formula & symmetry & functional & result \\
\hline
Ta2CTe2 & P-3m1 & r²SCAN+rVV10 & unscreened free-carrier plasma energy ħω_p 2.64 eV; smallest principal Drude plasma energy ħω_p 1.02 eV; lowest plasmon excitation energy 20.26 eV; solar absorptance of an opaque sample 52 %; VLT (10 nm film) 39 %; spectral width of the indefinite-permittivity range 0.00 eV \\
Mn2RhO6 & P-31m & r²SCAN+U+rVV10 & EFG Vzz (O) -2.84 ×10²¹ V/m²; η of the EFG at O 0.93; absolute value of the nuclear quadrupole coupling constant of oxygen 1.76 MHz; highest nuclear quadrupole resonance frequency of oxygen 0.470 MHz \\
YIr2Al2 & P4/nmm & r²SCAN & C_abs/V of a small sphere in water (400–700 nm) 13 μm²/μm³; C_abs/V of a small sphere in water (700–1350 nm) 5.7 μm²/μm³ \\
La3MgN & Pmmm & r²SCAN+rVV10 & spectral width of the indefinite-permittivity range 0.00 eV; mean ε2 over 800–2500 nm (interband only, no Drude term) 31 \\
LaCmO2Br2 & P4mm & r²SCAN+rVV10 & ⟨V_Bader⟩(La) 18.9 Å3; average Bader volume of Cm 18.3 Å3; ⟨V_Bader⟩(O) 12.4 Å3; ⟨V_Bader⟩(Br) 30.7 Å3 \\
Ba3Zn8 & Immm & r²SCAN & imaginary dielectric function ε2 (interband only) at 0.5 eV 80; imaginary dielectric function ε2 (interband only) at 0.75 eV 56; imaginary dielectric function ε2 (interband only) at 1 eV 41; imaginary dielectric function ε2 (interband only) at 1.25 eV 32; imaginary dielectric function ε2 (interband only) at 1.5 eV 19; imaginary dielectric function ε2 (interband only) at 2 eV 11 \\
CsInMo2O8 & P-3m1 & r²SCAN + spin-orbit coupling & spin splitting ΔEVB 0.00 meV; linear-in-k valence-band spin-splitting parameter 0.00 eV Å; conduction-electron spin splitting 0.00 meV; conduction band spin splitting parameter αc 0.00 eV Å \\
C13H12AgN3S2 & P-1 & r²SCAN+rVV10 & ⟨q_Bader⟩(Ag) 0.52 e; ⟨q_Bader⟩(C) 0.18 e; ⟨q_Bader⟩(N) -1.33 e; ⟨q_Bader⟩(H) 0.09 e; ⟨q_Bader⟩(S) 0.05 e \\
Rb3CaV2O8 & C2/m & r²SCAN shifted to the HSE06 gap & n(0) 1.93; high-frequency relative permittivity 3.74; index of refraction n for 589 nm light 2.26; Δn (long-wavelength limit) 0.328; Δn at 589 nm 0.988; direct optical absorption onset E_onset at 1 μm⁻¹ 2.33 eV \\
Cs2LiIr(CN)6 & Fm-3m & r²SCAN & me* 3.20 m_0 \\
ZrPd9Cu2 & P4/mmm & r²SCAN & imaginary dielectric function ε2 (interband only) at 3 eV 13; imaginary dielectric function ε2 (interband only) at 5 eV 7.2 \\
Nb14WSb & Cmmm & r²SCAN & intensity reflection coefficient at 450 nm 54 %; intensity reflection coefficient at 550 nm 57 %; intensity reflection coefficient at 633 nm 61 %; intensity reflection coefficient at 650 nm 62 % \\
FrKBr2 & R-3m & r²SCAN+rVV10 & energy spacing of the two uppermost valence bands 0.00 eV \\
Zr5Si3 & I4/mcm & r²SCAN & ħω_p 2.62 eV; root-mean-square Fermi velocity 3.13 ×10⁵ m/s; ρ0λ product 24.1 ×10⁻¹⁶ Ω m²; minimum plasma frequency 1.94 eV; max. plasma freq. 3.61 eV; resistivity–mean free path product along the best axis 13.9 ×10⁻¹⁶ Ω m² \\
Rb2SrPbBr6 & P21/c & r²SCAN+rVV10 & ⟨V_Bader⟩(Rb) 29.3 Å3; ⟨V_Bader⟩(Sr) 19.3 Å3; ⟨V_Bader⟩(Pb) 25.0 Å3; ⟨V_Bader⟩(Br) 44.2 Å3 \\
ordered In0.75Ga0.25Sn & P4/mmm & r²SCAN & ΔHf 0.1 eV atom⁻¹ \\